ZrTaNb4N6 (space group P3m1), at 15 GPa; PW91; electronic density of states near the Fermi level (within about 0.4 eV): 0.422 states/eV per atom